According to r²SCAN-D4//ωB97X-D3(BJ), the gas-phase ion-pair formation e⁻ + SiFClI → SiFI⁺ + Cl⁻ + e⁻ (remark: not checked against measurements) has a thermochemical threshold energy at 0 K of 8.78 eV. According to r²SCAN-D4//ωB97X-D3(BJ), the gas-phase bond fission of FeF3 yielding FeF2 + F (remark: not checked against measurements) has a bond dissociation energy at 0 K of 3.94 eV. According to a collision-limit estimate on PBE0-D3(BJ), the gas-phase reaction Si(OMe)3(OtBu) → Si(OMe)3 + OtBu (remark: not checked against measurements) has a log10 of an upper bound on the high-pressure rate constant in s⁻¹ (200 °C) of -34.6, a log10 of an upper bound on the high-pressure rate constant in s⁻¹ (300 °C) of -25.0 and a log10 of an upper bound on the high-pressure rate constant in s⁻¹ (400 °C) of -18.3. According to B2GP-PLYP-D3(BJ)//ωB97X-D3(BJ), the Mo(CO)3(N2) + CO dissociation channel of the isolated Mo(CO)4(N2) molecule (remark: not checked against measurements) has a bond dissociation energy at 0 K of 1.65 eV. At the DFT (r2SCAN) level, an arsenic-vacancy complex (As_C–v_C) in C [#227] (in the lowest-energy configuration along its migration path) (remark: depends on the cell's size; a rival form or path lies close; this method missed its lab check) shows a relaxation volume (charge -1, Fermi level at the valence band top) of 5.1 Å³ and a relaxation volume (charge -1, Fermi level at the conduction band bottom) of 4.3 Å³. At the B2GP-PLYP-D3(BJ)//ωB97X-D3(BJ) level, the gas-phase dissociative electron attachment e⁻ + Ti(MeCp)I3 → Ti(MeCp)I2 + I⁻ (remark: not checked against measurements) shows a thermochemical threshold energy at 0 K of -0.10 eV. According to PBE0-D3(BJ), gaseous SiCl3(NSi2H6) (NSi2H6: disilylamido) has a dipole moment of 1.51 D, a HOMO energy of -8.28 eV, a theoretical HOMO-LUMO gap of 7.66 eV, a zero-point energy of 166.6 kJ/mol, a standard entropy at 298 K of 442 J/(mol K) and a harmonic wavenumber of the strongest infrared band of 917 cm-1. According to r²SCAN on r²SCAN+rVV10 geometries, a Cl atom (bonded to Si; Cl-Si 2.18 Å) of intact adsorbed SiH2Cl2 on silicon (100) surface (2×1) whose dimers each carry one hydrogen atom and one NH2 group, with all the groups on the same side of the row (0.85 nm⁻² coverage) (remark: at best metastable, as a reacted form is lower) has a Bader charge of Cl (ground state) of -0.79 e, a Bader charge of Cl (with the core hole, counting its charge) of 0.00 e and an adsorbate's gain of Bader electrons with the core hole (which overstates the charge transfer) of 0.12. At the optB88-vdW//rev-vdW-DF2 level, a (201)-oriented RhSi surface [#62] (outer planes as cut: Rh/Si/Si/Rh at depths of 0.0/0.3/0.7/1.1 Å, axes: 5.6 × 3.1 × 6.4 Å) (remark: not checked against measurements) shows a surface energy of 2.27 J/m2. According to a collision-limit estimate on ωB97M(2)//PBE0-D3(BJ), the gas-phase reaction SnCl3(NH2) → SnCl2(NH2) + Cl (remark: not checked against measurements) has a log10 of an upper bound on the high-pressure rate constant in s⁻¹ (200 °C) of -22.4, a log10 of an upper bound on the high-pressure rate constant in s⁻¹ (300 °C) of -15.6 and a log10 of an upper bound on the high-pressure rate constant in s⁻¹ (400 °C) of -10.7. According to HSE06+D3(BJ), a two-Hf-backed O dangling-bond trap near the amorphous HfO2/single-layer WSe2 interface (1.6 Å deep in a-HfO2, measured from interface 1) (remark: one site in one model; one charge is only metastable; this method missed its lab check; includes rebonding) has a vertical level above valence band of monolayer WSe2 (charge 0 to -1) of 0.81 eV, a relaxation energy after the vertical transition (charge 0 to -1) of 1.69 eV and a mass-weighted displacement ΔQ between the charge states (0/-1) of 8.9 amu^½ Å. At the PBE0-D3(BJ)//ωB97X-D3(BJ) level, the gas-phase dissociative ionization e⁻ + nPrOH → CH3CH2CHOH⁺ + H + 2 e⁻ (parent molecule: 1-propanol) shows a thermochemical threshold energy at 0 K of 10.37 eV. According to ωB97X-D3(BJ), the transition state of the gas-phase reaction HCl + Si(NH2)4 → NH3 + SiCl(NH2)3 (singlet path, step 1 of 2; second reactant: a molecular model of an amino group; surface modeled: silicon nitride) has a magnitude of the imaginary frequency of 278 cm-1 and a total Hirshfeld charge on the first reactant's atoms of -0.25 e. According to ωB97M-V//ωB97X-D3(BJ), the gas-phase dissociative ionization e⁻ + RhMeF → RhMe + F⁺ + 2 e⁻ (remark: not checked against measurements; a ground state's spin is unsure) has a thermochemical threshold energy at 0 K of 21.31 eV. According to hybrid DFT (HSE06), an O vacancy plus 2 F near the a-SiO2/a-InGaZnO4 heterointerface, model 2 (1.3 Å deep in a-InGaZnO4, measured from interface 2) (remark: one site in one model; not checked against measurements) has a binding energy (positive if bound) relative to 2 free F atoms (charge 0 before and after) of 9.50 eV. According to PW6B95-D3(BJ)//ωB97X-D3(BJ), the product complex of the gas-phase reaction CH3C(O)OH + Si(OH)3(Si(OH)3) → SiH(OH)3 + Si(OH)3(OC(O)(CH3)) (singlet; second reactant: a molecular model of an oxygen vacancy, which is an Si-Si bond; surface modeled: silica) (remark: not checked against measurements) has an enthalpy at 298 K relative to the separated reactants of -171.9 kJ/mol. At the LAK on r²SCAN geometries level, an O atom (bonded to 1 In and 2 Ga; 2.61 Å from the defect) at interstitial H (charge -1; as a hydroxyl; nearest metals Ga at 2.6 Å, Ga at 2.6 Å, In at 2.8 Å, Ga at 3.1 Å and Ga at 3.1 Å) in amorphous ternary oxide containing indium and gallium in a mole ratio of 1 to 5 (remark: such values missed their lab check; a learned potential made the glass; metals trap two of the electrons, and in HSE06 such forms are almost never as stable as charge +1) shows a quadrupole coupling C_Q of ¹⁷O of 5.34 MHz. At the CCSD(T)//ωB97X-D3(BJ) level, gaseous ZrF3Cl (name: chlorotrifluorozirconium) (remark: not checked against measurements) shows an adiabatic ionization energy of 11.89 eV, an adiabatic electron affinity of 0.85 eV and an anion vertical detachment energy of 2.03 eV. According to r²SCAN-D4//ωB97X-D3(BJ), the gas-phase abstraction Ir(acac)(CO)2 + OH → Ir(CH3C(O)CHC(CH2)O)(CO)2 + H2O (acac: acetylacetonate) (remark: the same calculation in ωB97M-V missed its lab check on transition metals' reaction enthalpies) has a reaction enthalpy at 298 K of -107.8 kJ/mol. According to ωB97M-V//ωB97X-D3(BJ), gaseous ZnPh (name: phenylzinc) (remark: not checked against measurements) has a vertical ionization energy of 7.22 eV, an adiabatic ionization energy of 7.10 eV, a vertical electron affinity of 1.04 eV, an adiabatic electron affinity of 1.18 eV and an anion vertical detachment energy of 1.34 eV. At the HISS level, a substitutional nitrogen impurity (N_O) in an amorphous oxide of Ga and Zn in the atomic ratio 5:1 (O site originally coordinated by three Ga at 1.79, 1.88 and 1.91 Å, Fermi level at the CBM, relative to ½N2 and ½O2) (remark: a learned potential made the glass; not checked against measurements, and a related check on crystals missed; one site in one model) shows a formation energy (charge +1) of 7.37 eV and a formation energy (charge -1) of 2.54 eV. According to r²SCAN-D4//ωB97X-D3(BJ), the gas-phase dissociation MoO2(Me-amd)2 → MoO(Me-amd)2 + O (Me-amd: N,N'-dimethylacetamidinato) (remark: not checked against measurements) has a bond dissociation energy at 0 K of 5.53 eV. According to RPBE//rev-vdW-DF2, an adlayer of CH3C on Rh(211) (1.07 nm² cell) (remark: a forced packing, past saturation) has a mean formation energy per adsorbate (12.2 per nm², against CH4(g) and H2(g)) of 3.12 eV. At the r²SCAN with HSE06 band edges level, interstitial Ti in rhombohedral LaAlO3 [R-3c] (remark: a lower state may be missing; such peaks were too low in GaN) shows an emission peak if radiative (hole capture at charge +2) of 2.18 eV.